Simulation summary

Task: estimate the PBE0-D3(BJ) result for the gas-phase reaction Nb(NEtMe)5 → Nb(NEtMe)4 + NEtMe.
Answer: Nb-L bond length in the reactant (L = leaving ligand, bound through N) 2.043 Å, total Mayer-Wiberg bond order to the leaving ligand 0.92, relaxed force constant of the dissociating bond 247 N/m, total Bader charge of the departing ligand in the reactant complex -0.51 e and electronic dissociation energy with fragments kept at their geometries in the reactant 329 kJ mol⁻¹